Simulation summary

[optB88-vdW//r²SCAN+rVV10] amorphous Si3N4 with 4.3 NH2 and 4.3 NH per nm², tetraisopropoxohafnium adsorbed on a full inhibitor layer of acetic acid (bound by AcOH + NH2* → C2H3O2* + NH3; 4.3 per nm²), 1.16 nm² cell (remark: not checked against measurements; crowded by its periodic images; one patch of a glass that a learned potential made; the slab has a lower form): molecular adsorption energy (negative if bound) = -1.38 eV
[B2GP-PLYP-D3(BJ)//ωB97X-D3(BJ)] gas-phase dissociative electron attachment e⁻ + RuCp(allyl)(CO) → RuCp(allyl)⁻ + CO (remark: not checked against measurements): thermochemical threshold energy at 0 K = 1.66 eV
[r2SCAN meta-GGA] amorphous indium gallium zinc oxide with an atomic ratio of In:Ga:Zn = 2:1:3, O atom (bonded to 2 In, 1 Ga and 1 Zn; 3.12 Å from the defect) at interstitial H (charge +1; as a hydroxyl; nearest metals Ga at 2.4 Å, In at 2.6 Å, In at 2.7 Å, In at 2.8 Å and In at 3.1 Å) (remark: such values missed their lab check; a learned potential made the glass): quadrupole coupling C_Q of ¹⁷O = -3.01 MHz, field-gradient asymmetry η = 0.62
[ωB97M-V//ωB97X-D3(BJ)] gaseous ZrCpMe⁺, cation of: (cyclopentadienyl)(methyl)zirconium: ground-state spin multiplicity = 2
[HSE06 ΔSCF on r²SCAN geometries] cubic diamond (carbon), N_C–Si_C pair, charge +1, atom: C with 3 C at 1.52 to 1.55 Å and 1 N at 1.54 Å, 1.5 Å from the defect (remark: such values missed their lab check): core-level C 1s binding-energy shift (relative to the perfect crystal) = 2.32 eV
[r²SCAN+rVV10] one Ru atom on free-standing graphene with a divacancy whose 4 rim atoms are alternately substituted by N and O (remark: this method missed its lab check): binding energy (at its deepest site, against the free atom, positive if bound) = 3.80 eV, energy relative to bulk Ru (at its deepest site) = 2.87 eV, energy relative to an adatom on the pristine sheet (at its deepest site) = -2.37 eV
[r2SCAN meta-GGA] the fcc Cu(111) / Lu-terminated CrB-type LuSi(010) junction, listed from the bottom up, matched at 6:2 surface cells, strained by up to 3%, close-packed rows parallel (remark: this method missed its lab check; an idealized interface): work of adhesion (between the lower Cu and the upper LuSi) = 2.26 J/m²
[HSE06 hybrid DFT] zinc-blende gallium monoarsenide, P_As, charge state q = 0: on-site force constant of P (in any direction) = 12.2 eV/Å²
[optB88-vdW//rev-vdW-DF2] reaction Mo(CH2CHCH2)Cp(CO)2* → Mo(CH2CHCH2)Cp(CO)* + CO* on Mo(110) (remark: the same calculation in rev-vdW-DF2 missed its lab check; it probably has a faster way to split): activation barrier from the adsorbed reactant = 0.35 eV, energy of the transition state relative to the gas-phase reactant = -4.50 eV
[PBE0-D3(BJ)] gas-phase reaction Fe(cod)(CO)3 → Fe(CO)3 + cod, cod: 1,5-cyclooctadiene: shortest Fe-C distance to the leaving ligand in the reactant = 2.097 Å, longest Fe-C distance to the leaving ligand in the reactant = 2.187 Å, total Wiberg-Mayer bond order to the leaving ligand = 1.35, Bader charge on the leaving ligand in the reactant = -0.13 e, electronic dissociation energy to unrelaxed fragments = 345 kJ/mol
[RPBE ΔSCF on r²SCAN+rVV10 geometries] clean Co(0001) surface, C atom (bonded to H and 2 C, and to Co of the surface; C-C 1.43 to 1.44 Å, C-surface Co 2.39 Å) of intact adsorbed aniline, at a coverage of 1.19/nm² (remark: its lab check passed, but had no case like this): core-level C 1s binding energy (from the Fermi level, calibrated to one measured line) = 284.75 eV
[HSE06 on r²SCAN+rVV10 geometries] Pca2_1 Hf0.5Zr0.5O2 (100) slab in vacuum (6 cation layers), polarization along the c axis, alternating Hf/Zr layers, coverage of 2 NH3 per 26 Å² on each surface (remark: this method missed its lab check; sensitive to the arrangement of H; the k-mesh can miss a band edge): ionisation energy (from the bulk band edge, polarization's positive face) = 4.82 eV, ionisation energy (from the bulk band edge, polarization's negative face) = 5.54 eV
[ωB97M-V//ωB97X-D3(BJ)] gaseous Ru(cod)(CO)2⁺, cation of: dicarbonyl(1,5-cyclooctadiene)ruthenium: ground-state spin multiplicity = 2
[PBE0-D3(BJ)//ωB97X-D3(BJ)] gas-phase DEA process e⁻ + B(NH2) → B + NH2⁻ (remark: not checked against measurements): thermochemical threshold energy at 0 K = 5.00 eV
[r²SCAN on r²SCAN+rVV10 geometries] hydroxylated α-Al2O3(0001) (15.3 bridging OH/nm²), C atom (in C8H8O2Ru; bonded to H, 2 C and Ru; C-C 1.43 to 1.52 Å, C-Ru 2.25 Å; one of 2 alike) of the adsorbed product of the step Ru(chd)(CO)3 → Ru(chd)(CO)2* + CO (chd = 1,3-cyclohexadiene), at a coverage of 0.73/nm² (remark: the product may have lower forms): Bader charge of C (ground state) = -0.10 e, Bader charge of C (with the core hole, counting its charge) = -1.16 e, adsorbate's gain of Bader electrons with the core hole (which overstates the charge transfer) = 0.11, range of the initial-state C 1s shifts over the like atoms (highest less lowest) = 0.14 eV
[HSE06 (partly with r²SCAN force constants) + T-matrix and Boltzmann transport] beta-carborundum, Cl_C, q = +3, defect density 1×10²⁰ cm⁻³, without phonon-carrier scattering (remark: the same calculation in r2SCAN missed its lab check on dopants that give free carriers; the defect's scattering is probably a little low; from a small supercell, whose images affect the defect strongly): mean phonon-defect scattering rate from the force-constant change alone (2 THz) = 0.12 ns⁻¹, mean phonon-defect scattering rate from the force-constant change alone (3 THz) = 0.68 ns⁻¹, mean phonon-defect scattering rate from the force-constant change alone (4 THz) = 2.7 ns⁻¹, mean phonon-defect scattering rate from the force-constant change alone (6 THz) = 32 ns⁻¹, mean phonon-defect scattering rate from the force-constant change alone (8 THz) = 160 ns⁻¹, mean phonon-defect scattering rate from the force-constant change alone (12 THz) = 91 ns⁻¹
[optB88-vdW//rev-vdW-DF2] Pt(PF3) adsorbed on Si-terminated PtSi(011) (axes b < a < c) (remark: the same calculation in rev-vdW-DF2 missed its lab check): formation energy (against Pt(s), HF(g), PH3(g) and H2(g)) = -2.90 eV
[B2GP-PLYP-D3(BJ)//ωB97X-D3(BJ)] gaseous Mo(EtCp)⁺, triplet, rearranged, cation of: (ethylcyclopentadienyl)molybdenum: electronic energy of the quintet relative to the triplet = 0.32 eV
[transition-state theory on optB88-vdW//r²SCAN+rVV10] amorphous SiO2 surface with an OH density of 4.1 nm⁻², reaction O-H* + Hf(OiPr)4 → O-Hf(OiPr)3* + iPrOH (Hf(OiPr)4 = tetraisopropoxohafnium), supercell area 1.45 nm², p_gas = 10 Pa (remark: r2SCAN+rVV10 missed its lab check on sticking probabilities; a lower path may exist; one patch of a glass that a learned potential made; the slab has a lower form): log10 of the net rate per site in s⁻¹, ignoring competing reactions (150 °C) = 4.1, log10 of the net rate per site in s⁻¹, ignoring competing reactions (250 °C) = 4.1, log10 of the net rate per site in s⁻¹, ignoring competing reactions (350 °C) = 4.0, log10 of the net rate per site in s⁻¹, ignoring competing reactions (450 °C) = 4.0
[rev-vdW-DF2] Nb-Al compound Nb2Al [#136]: volume = 17.0 Å³ per atom
[PBE0-D3(BJ)//ωB97X-D3(BJ)] gas-phase formation of Ir(CH3)F5 and Al(CH3)2F from IrF6 and Al(CH3)3 via ligand exchange (remark: not checked against measurements; strong spin-orbit coupling is left out): reaction enthalpy at 298 K = -194.4 kJ/mol
[HSE06 hybrid DFT] zinc and molybdenum co-doped ZrO2, monoclinic P21/c polymorph, 3.12% and 3.12% of cation sites respectively, fully relaxed, single Zr30ZnMoO64 SQS (remark: not checked against measurements): shortest edge of the pseudocubic cell = 5.142 Å, middle edge of the pseudocubic cell = 5.183 Å, longest edge of the pseudocubic cell = 5.325 Å
[LAK on r²SCAN geometries] amorphous InGaZnO4 of low density (5.53 g/cm³), Zn atom (bonded to 4 O and 1 H; to 4 O without the defect; 1.81 Å from the defect) at an O vacancy holding two H (charge 0; as two H on metals; the missing O was bonded to 3 In and 1 Ga; nearest metals Ga at 1.9 Å, In at 2.3 Å, In at 2.4 Å, In at 2.8 Å and In at 3.6 Å) (remark: such values missed their lab check; a learned potential made the glass; includes a lasting rearrangement of the glass; the sign means little, as η is near 1): quadrupole coupling C_Q of ⁶⁷Zn = 7.1 MHz
[r²SCAN+rVV10] fluorinated (-111) facet of m-HfO2 carrying 18.3 F per square nanometre, reaction Hf* + 4 F* + CH3CN(g) → Hf vacancy + HfF4(CH3CN)(g) at a top Hf atom (originally bonded to already come out onto the surface, 6.3 Å from its site, and has 6 F), rebuilt surface structure, A_cell = 1.31 nm² (remark: not checked against measurements; the surface has many rebuilt forms, and lower ones may exist; the surface is metastable, as it has a lower form): overall reaction energy per atom removed = 1.99 eV
[r²SCAN+rVV10] hydroxylated MgO(111) (bridging OH coverage 13.1 nm⁻²), reaction O-Mg(C5H5)* + H2O → O-Mg(OH)* + CpH (co-reactant's ligand exchange; following O-H* + MgCp2 → O-Mg(C5H5)* + CpH; the grafted Mg is bonded to one O and two OH of the surface), 0.91 nm² surface cell: zero-point correction to the activation barrier (from the adsorbed state) = -0.13 eV, zero-point correction to the transition-state energy (relative to the separated reactants) = -0.04 eV, zero-point correction to the adsorption energy before reaction = 0.09 eV, zero-point correction to the reaction energy (from the separated reactants to the separated products) = 0.02 eV
[r2SCAN meta-GGA] c-elemental silicon, Te_Si–C_i pair, charge +2, C1 symmetry, local vibrational mode: the 2nd highest of 5: share of the mode's kinetic energy (on the defect's C) = 0.72, share of the mode's kinetic energy (on a Si 1.95 Å from the defect's C) = 0.11, share of the mode's kinetic energy (on a Si 1.93 Å from the defect's C) = 0.06, share of the mode's kinetic energy (on a Si 1.91 Å from the defect's C) = 0.05, share of the mode's kinetic energy (on a Si 1.80 Å from the defect's C) = 0.04, angle of the motion from a ⟨111⟩ direction (for the defect's C) = 18 degrees
[r²SCAN + spin-orbit coupling + Boltzmann transport with a constant relaxation time] Li-La-Sn compound LiLaSn2 [#63], r²SCAN meta-GGA geometry, axes labelled b, a, c from longest to shortest (remark: the same calculation in r2SCAN missed its lab check on Hall coefficients for a constant mean free path; so anisotropic that a polycrystal's value can lie far from the mean): ordinary weak-field Hall coefficient at 295 K (negative if electron-like) (field along a) = -18.9 ×10⁻¹⁰ m³/C, ordinary weak-field Hall coefficient at 295 K (negative if electron-like) (field along b) = 4.31 ×10⁻¹⁰ m³/C, ordinary weak-field Hall coefficient at 295 K (negative if electron-like) (field along c) = -16.0 ×10⁻¹⁰ m³/C, ordinary weak-field Hall coefficient at 295 K (negative if electron-like) (averaged over directions) = -10.2 ×10⁻¹⁰ m³/C
[PBEsol ΔSCF on r²SCAN+rVV10 geometries] (10-10) surface of AlN with one NH2 group bound to each outermost aluminum atom and one hydrogen atom to each outermost nitrogen atom, Al atom (in C3H9AlNO; bonded to O and N, and to 2 N of the surface) of the adsorbed product of the step N-AlMe(OiPr)* + NH3 → N-Al(NH2)(OiPr)* + CH4 (earlier: AlMe2(OiPr) monomer binds at N-H and loses Me as CH4), at a coverage of 1.08/nm² (remark: not checked against measurements; the product may have lower forms): core-level Al 2p3/2 binding-energy shift (relative to Al bonded to O and 2 C in gaseous AlMe2(OiPr)) = -1.88 eV
[HSE06 hybrid DFT] germanium-I, Pt_Ge, spin-polarized, total moment 1 μB at charge state -1 and 0 μB at charge state -2 (remark: the spin is unsure): transition level above valence band (-1/-2) = 0.68 eV, transition level below conduction band (-1/-2) = 0.11 eV [experiment: Ge (Fd-3m): defect level above the valence band 0.2 eV (for Pt, acceptor, second of three levels), defect level below the conduction band 0.2 eV (for Pt, second acceptor level)]
[ωB97X-D3(BJ)] gaseous MoCpMe(CO)3, name: tricarbonyl(cyclopentadienyl)(methyl)molybdenum: Hirshfeld charge on the Mo atom = 0.35 e, Hirshfeld charge on the cyclopentadienyl ligand = 0.01 e, Hirshfeld charge on the methyl ligand = -0.15 e, Hirshfeld charge on each carbonyl ligand = -0.07 e
[rev-vdW-DF2] O atom transfer from adsorbed OSiO to the Si-terminated Mo3Si(110) surface, leaving SiO* (remark: not checked against measurements): reaction energy (each species adsorbed separately) = 0.51 eV
[r²SCAN+rVV10] clean Ru(0001) surface, surface Ru atom (bonded to H and 9 Ru; level with the adsorbate-free surface's top heavy atom; one of 3 alike) beside the adsorbed product of the step N2H4 → NHNH2* + H* (N2H4 dissociates at a bond to H), at a coverage of 0.99/nm² (remark: the product may have lower forms): bond length Ru-H = 1.91 Å, shortest bond length Ru-Ru = 2.59 Å, longest bond length Ru-Ru = 2.73 Å